Computed values

| formula | space group | case | functional | remark | result |
|---|---|---|---|---|---|
| RuB | - | film, in (10$\bar{1}$0) orientation,, ~12 Å thick, outermost B replaced by Ga | DFT (PBEsol) | - | density of states within about 0.2 eV of the Fermi level 0.484 states/eV per atom |
| Fr$_2$PtTe$_2$ | Immm | neutral francium self-interstitial, 35-atom supercell, elemental reference states | DFT (PBEsol) | - | defect formation energy 1.85 eV |
| Pd$_8$AuSn$_6$ | R$\bar{3}$ | - | BEEF-vdW | doubtful: it includes the strain energy of another functional's geometry | energy of formation -0.35 eV per atom |
| MgAgSn(110) slab | F$\bar{4}$3m | film 4.6 angstroms in thickness | MS-B86bl | doubtful: it includes the strain energy of another functional's geometry | surface energy 0.75 J/m² |